Simulation summary

hcp Ni [P63/mmc] / r²SCAN / formation energy: 0.0 eV atom⁻¹
yttrium nitride Y<sub>3</sub>N<sub>2</sub> [R-3m] / optB86b-vdW / formation energy: -1.5 eV atom⁻¹